DFT results

Formula, Symmetry, System, Theory, Computed energy gap [eV]
CaCu4Zn2, -, "(101) film, about 8 Å thick (on the ordered crystal's own axes), with Ag for the outermost Cu", DFT-r2SCAN, 0.00
BaCoSi2, -, "(100)-oriented film, ca. 10 Å thick, in the ordered crystal's own setting, outermost Ba sites occupied by Ca", HISS, 0.00
orthorhombic ZnGaNO, Pmc2_1, -, DFT-r2SCAN, 1.64
orthorhombic K2Li2SnTe4, Fmm2, -, DFT-HSE06, 1.71
trigonal NiAl5, P-3m1, "(11-20)-oriented surface, 5.6 Å thick", DFT-HSE06, 0.00
CsPbI3, Cmcm, "(110) surface, 9.0 Å film", DFT (LDA), 2.41
Ca4GeTeSe4, I4/m, -, DFT-r2SCAN, 1.39
monoclinic CaLa2Ru, C2/m, "(100)-oriented surface, 18.8 Å thick", rev-vdW-DF2, 0.00
ScHfIr2, -, "(100)-oriented film, approximately 9 Å thick, {110} in cubic notation, with copper replacing the outermost iridium", DFT-r2SCAN, 0.00
HfPd2In, -, "(110)-oriented film, ca. 10 Å thick, outermost indium exchanged for tin", DFT-PBEsol, 0.00
monoclinic AlGa3S4I4, Cm, -, LAK, 1.83
tetragonal SrGeN2, I-42d, -, GLLB-SC, 4.72
rhombohedral Cd2Zn3Se5, R3m, "(11-20)-oriented surface, 8.2 Å thick", DFT-HSE06, 2.55
tetragonal Sr4InAu3N4, I4mm, -, DFT-HSE06, 0.00
ZrWMoN2, Cc, "(010) surface, 5.2 Å film", TM, 0.00
monoclinic BaZrWN4, P2_1/m, -, DFT-r2SCAN, 2.20
hexagonal Y3PtAl3Ge2, P-62m, -, HISS+SOC, 0.00
monoclinic Co2Ag2Cu, C2/m, "(001)-oriented surface, 5.5 Å thick", DFT-HSE06, 0.00
tetragonal PdAsO4, I4_1md, "(110)-oriented surface, 9.2 Å thick", DFT (LDA), 0.00
cubic MnRhIrSi, F-43m, -, DFT-HSE06, 0.00
TiNbAu, P4/nmm, -, DFT (LDA), 0.00
tetragonal ScPt5Zn4, P4/mmm, -, r2SCAN+SOC, 0.00
Y8FeGa2, C2/m, -, DFT-HSE06, 0.00
monoclinic Y2Sc5N7, C2/m, -, DFT-HSE06, 0.98